HSE gives Cr replacing Mg in MgO (space group Fm-3m, no. 225) (charge +2, spin 1, about C2h symmetry, nucleus: Mg with 6 O at 2.06 to 2.14 Å, 3.01 Å from the atom with the most spin, mean of 8 alike) (remark: the isotropic part lacks core polarization) a principal ²⁵Mg hyperfine value (smallest in size) of -0.57 MHz, a principal ²⁵Mg hyperfine value (middle in size) of -0.58 MHz and a principal ²⁵Mg hyperfine value (largest in size) of -1.19 MHz.
HSE predicts that the vacancy-Mg pair (V_C–Mg_C) in cubic diamond (C) (charge -3, spin 1/2, about Ci symmetry, nucleus: Mg with 6 C at 2.05 to 2.07 Å, part of the defect, 2.06 Å from the atom with the most spin) (remark: the isotropic part lacks core polarization) has a principal ²⁵Mg hyperfine value (smallest in size) of 9.27 MHz, a principal ²⁵Mg hyperfine value (middle in size) of 9.91 MHz and a principal ²⁵Mg hyperfine value (largest in size) of 10.0 MHz.
HSE gives the N-Mg pair (N_B–Mg_B) in hexagonal BN (at the measured lattice, charge +2, spin 1/2, about C1 symmetry, nucleus: Mg with 4 N at 1.94 to 2.11 Å, part of the defect, 1.97 Å from the atom with the most spin) (remark: the isotropic part lacks core polarization) a principal ²⁵Mg hyperfine value (smallest in size) of 6.24 MHz, a principal ²⁵Mg hyperfine value (middle in size) of 8.04 MHz and a principal ²⁵Mg hyperfine value (largest in size) of 8.28 MHz.
HSE predicts that Mg on Ti's site next to interstitial H in anatase TiO2 (space group I41/amd) (charge 0, spin 1/2, about Cs symmetry, nucleus: Mg with 6 O at 2.04 to 2.18 Å, part of the defect, 2.18 Å from the atom with the most spin) (remark: this charge is never the stable one; the isotropic part lacks core polarization) has a principal ²⁵Mg hyperfine value (smallest in size) of 0.95 MHz, a principal ²⁵Mg hyperfine value (middle in size) of 1.71 MHz and a principal ²⁵Mg hyperfine value (largest in size) of 1.75 MHz.